{"compound": "FeCoPt2", "space_group": "I4/mmm, No. 139", "system": "neutral vacant iron site, 32 atoms per supercell, pure elements as reference", "method": "SOGGA11", "remark": "doubtful: it includes the strain energy of another functional's geometry", "formation energy [eV]": 2.02}
{"compound": "In5PAs2Sb2", "space_group": "Imm2, No. 44", "method": "HSE06", "ΔHf [eV/atom]": -0.28}